Calculated properties

tetragonal In2GaAlP4 (I-42m); r²SCAN; static dielectric constant κ 11.5